First-principles data

| Crystal | Space group | System | Functional | Remark | Result | experimental value |
|---|---|---|---|---|---|---|
| NbPO5 (100) surface | P4/nmm, tetragonal | 16.1 Å film | PBEsol | - | mean distance to the nearest neighbour 1.606 Å; distance between the film's outermost nuclei 15.58 Å; shortest distance between two atoms 1.465 Å | - |
| Sc2Ta2GaAs (110) surface | F222, orthorhombic | 6.8 Å film | r2SCAN | - | surface energy 1.98 J/m² | - |
| beta-H2NiO2 | - | two-dimensional crystal, 2 layers | rev-vdW-DF2 | - | cleavage energy 0.55 J/m² | - |
| TiTaSi4 | F222, orthorhombic | Ti_Ta (q = 0) center, 36-atom cell, from the pure elements | WC | doubtful: it includes the strain energy of another functional's geometry | formation energy -0.33 eV | - |
| ordered AlAs0.5Sb0.5 (11-20) surface | R3m, rhombohedral | 6.2 Å film | revTPSS | doubtful: it includes the strain energy of another functional's geometry | surface energy 0.63 J/m² | - |
| Ba2SrZr2SnO9 | Cmmm | - | r2SCAN | - | density 6.213 g/cm³; mean distance to the nearest neighbour 2.234 Å; lattice constant a 5.880 Å; lattice constant b 17.59 Å; lattice constant c 4.172 Å; mean distance from Ba to its 12 nearest neighbours 2.954 Å | - |
| ordered HgAl0.5In1.5Te4 | C2, monoclinic | - | MACE-MPA-0+D3(BJ) (machine-learned potential) | - | volume 34.3 Å³ per atom | - |
| LiFe6Ge4 (10-11) surface | R-3m, rhombohedral | 8.4 Å film | r2SCAN | not the ground state | density of states at the Fermi level 0.459 states/eV per atom; spin polarisation near the Fermi level -3.78 %; largest spin moment on one atom 2.547 μB | - |
| Fe2PtNi (110) surface | Pmmm, orthorhombic | 4.3 Å film | PBE | - | density of states within about 0.2 eV of the Fermi level 1.089 states/eV per atom; spin polarisation near the Fermi level -61.59 %; largest spin moment on one atom 2.872 μB | - |
| Al3V3N8 | P-6, hexagonal | Al_V (q = 0) center, 28-atom cell, from the pure elements | BLYP | doubtful: it includes the strain energy of another functional's geometry | formation energy 0.54 eV | - |
| PdAuSn8 | - | (010)-oriented slab, about 12 Å thick (on the ordered crystal's own axes) | PBE | - | density of states within about 0.2 eV of the Fermi level 0.468 states/eV per atom | - |
| ordered Al0.75In0.25P0.5As0.25Sb0.25 | Pm, monoclinic | - | PET-OMat-S+D3(BJ) (machine-learned potential) | - | longitudinal speed of sound in a polycrystal 5.374 km/s; transverse speed of sound in a polycrystal 2.965 km/s; elastic Debye temperature 340.1 K | - |
| Mg2CdCuZn4O8 | Pm, monoclinic | - | LDA | - | volume 11.8 Å³ per atom | - |
| L12 TaCo3 | Pm-3m | (111) surface, 4.1 Å film | PBEsol | - | density of states within about 0.2 eV of the Fermi level 1.852 states/eV per atom | - |
| HgMg5S4Se2 | Cm, monoclinic | - | r2SCAN | - | mean distance from Mg to its 4 nearest neighbours 2.494 Å | - |
| Ag6InSn | P4/mmm, tetragonal | Cd_In center, 1 in 4 | r²SCAN+SOC | - | density of states within about 0.4 eV of the Fermi level 0.290 states/eV per atom | - |
| ordered In0.75Ga0.25N | P3m1, trigonal | Va_In (q = 0) center (site 2 of 3), 32-atom cell, from the pure elements | PBE | - | formation energy 5.77 eV | - |
| InAs | - | - | HSEsol | doubtful: the run may have ended in a false, metastable or unconverged electronic or spin state | theoretical widest gap near the Fermi level 0.242 eV; theoretical gap between filled and empty levels 0.242 eV | band gap 0.36 eV (zinc blende) |
| Ta2W | Fmmm | (100) surface, 8.1 Å film | PBE | - | density of states within about 0.2 eV of the Fermi level 0.927 states/eV per atom | - |
| In5GaTe5Se | - | two-dimensional crystal | PBEsol | - | formation energy -0.29 eV per atom | - |
| ordered Sr0.75Ca0.25Si2 | R32, rhombohedral | Va_Si (q = 0) center (site 1 of 2), 24-atom cell, from the pure elements | LDA | doubtful: it includes the strain energy of another functional's geometry | formation energy 1.36 eV | - |
| NaGaSe2 | I4/mcm, tetragonal | - | PBE+D3(BJ) | - | theoretical band gap 1.58 eV | - |
| ordered ZnTe0.75Se0.25 | P-43m, cubic | - | PET-OMAD-S+D3(BJ) (machine-learned potential) | - | bulk modulus 57 GPa | - |
| YAlPAs | Pmm2, orthorhombic | Si_Al center, 25% Si | r2SCAN | - | lattice constant a 4.056 Å; lattice constant b 4.120 Å; lattice constant c 6.303 Å; mean distance from the doped site to its 4 nearest neighbours 2.375 Å; change in volume per atom -1.527 % | - |